Calculated properties

Crystal; Space group; System; Theory; True tensile stress (at 7.5% tensile strain) [GPa]; True tensile stress (at 7.8% tensile strain) [GPa]; True tensile stress (at 8.1% tensile strain) [GPa]; True tensile stress (at 8.8% tensile strain) [GPa]; True tensile stress (at 10% tensile strain) [GPa]
Cu; Fm-3m, #225; ordered substitutional alloy with Mo occupying 1/16 of the Cu sites, neutral Im-3m Cu15Mo cell, [110] uniaxial tensile loading, all other stresses relaxed to zero; DFT-PBEsol; 4.85; 4.74; 4.67; 4.42; 3.55